Calculated properties

NaCdInI2Br2 (space group Pnma) by HSE06 -> calculated least direct gap 2.98 eV, calculated band gap with spin-orbit coupling 2.72 eV
Cu4ZrTe4 (space group I-42m) by HSE06 with spin-orbit coupling where it matters, at 300 K -> density-of-states mass of the holes in HSE06 0.99 mₑ
Be₃SiO (space group C2/c, no. 15) by r²SCAN+rVV10 -> formation energy -0.83 eV/atom
CsAg₂I₃ (space group P4̄m2, no. 115) by r²SCAN+rVV10 -> shear modulus 6 GPa, Young's modulus 17 GPa